Calculated properties

## TlBiFeO3Cl (P4/nmm)
r2SCAN+U results
atomic volume: 17.6 Å³/atom

## rutile F2Fe
HSE06 results
largest local moment: 3.45 Bohr magnetons
spontaneous magnetization: 0.00 T
energy gain of the FM state over the most stable alternative spin configuration: -20 meV per magnetic atom
expt.: ordered moment 4 μB (for Fe, 23 K); F2Fe (amorphous): saturation moment per atom 1.3 μB (film, approximate; saturated at high field, below 21 K, magnetization)

## As2BiSb (R3m)
r²SCAN results
incompressibility: 38 GPa

## L10 CoNi
PBE results
largest local moment: 1.77 Bohr magnetons
spontaneous magnetization: 1.28 T
abs(P(E_F)): 71 %
energy gain of the FM state over the most stable alternative spin configuration: 75 meV per magnetic atom
expt.: Co0.5Ni0.5 (alloy, Fm-3m): saturation moment per atom 1.14 μB; CoNi (Fm-3m): ordered moment 1.8 μB (for Co, neutron diffraction)